Within DFT-r2SCAN, Ag4Au4Sn (space group I4/mmm) is found to have a n(Sn 5p) per atom summed over filled states of 3.1 and an EF-referenced center of mass of the occupied Sn 5p partial DOS of -3.81 eV.
Within DFT-r2SCAN, monoclinic KNaMgO2 (space group C2/c) is found to have a me* at 14° from a of 0.38 m₀, an electron effective mass along [010] of 0.41 m₀ and an electron effective mass at 14° from the normal to the ab plane of 0.43 m₀.